DFT results

a-HfO2 (6.7 F/nm²), F atom (bonded to Cl; F-Cl 1.65 Å) of intact adsorbed ClF3, adsorbed at an areal density of 0.84/nm² | r2SCAN ΔSCF on r2SCAN+rVV10 geometries (remark: not checked against measurements; one small patch, and a learned potential made the glass; the surface is metastable, as it has a lower form; partly dissociated, with a bond stretched by over 18%; at best metastable, as a reacted form is lower) | initial-state part of the F 1s shift (relative to F bonded to Cl in gaseous ClF3, 1.71 Å from its heavy neighbour) 0.97 eV
hydroxylated m-ZrO2(-111) at a bridging OH coverage of 4.5 nm⁻², F atom (bonded to W; one of 3 alike) of intact adsorbed WF6, adsorbed at an areal density of 0.75/nm² | r2SCAN ΔSCF on r2SCAN+rVV10 geometries (remark: not checked against measurements; a bond of the surface opens) | initial-state part of the F 1s shift (relative to F bonded to W in gaseous WF6) -2.02 eV
hydroxyl-covered MgO(111) bearing 13.1 bridge-bonded OH per nm², F atom (in CF; bonded to C) of reacted CF2 (split into CHFO (with OH from the slab, with no bond to the surface) and F (on Mg)), adsorbed at an areal density of 1.09/nm² | r2SCAN ΔSCF on r2SCAN+rVV10 geometries (remark: not checked against measurements; other products may be lower) | initial-state part of the F 1s shift (relative to F bonded to C in gaseous CF2) -3.07 eV